- ordered Sr0.25Ca0.75Mg2 (01-12) (R3m, No. 160), terminated by 2 Ca, with 2 Mg beneath: r2SCAN meta-GGA work function 3.1 eV
- ZrFe4Si2 (010) (Pnnm, No. 58), Zr-terminated, with Fe beneath: r2SCAN meta-GGA work function 3.5 eV
- La2Y3Ni2 (C2/m), (010) surface, ending in La2Y3Ni2 over La2Y3Ni2: r2SCAN meta-GGA work function 3.0 eV
- HfNbC2 (0001) (R-3m, No. 166), terminated by a half-occupied layer of Nb, with C beneath: r2SCAN meta-GGA work function 3.0 eV
- Cu2InSeS2 (001) (Cc, No. 9), terminated by 2 S, with Se beneath: r2SCAN meta-GGA work function 6.2 eV
- Y3Ge5 (010) (Fdd2, No. 43), Ge-terminated, with Y beneath: r2SCAN meta-GGA work function 4.0 eV
- Fe6Ge5 (021) (C2/m, No. 12), terminated by 3 Ge, with 2 Fe beneath: r2SCAN meta-GGA work function 4.7 eV
- L21 Co2FeGe (100), terminated by a half-occupied layer of FeGe, with 2 Co beneath: r2SCAN meta-GGA work function 4.3 eV
- Hf2Zr2C3 (100) (C2/m, No. 12), C-terminated, with Zr beneath: r2SCAN meta-GGA work function 5.5 eV
- Cr5Se8 (11-1) (C2/m, No. 12), Se-terminated, with Se, Cr, Cr and 2 Se beneath: r2SCAN meta-GGA work function 5.4 eV
- Ca2Pd2Ga (001) (C2/c, No. 15), terminated by a half-occupied layer of Ga, with Ca beneath: r2SCAN meta-GGA work function 3.1 eV
- D88 V5Si3 (0001), terminated by a half-occupied layer of V, with V3Si3 beneath: r2SCAN meta-GGA work function 3.7 eV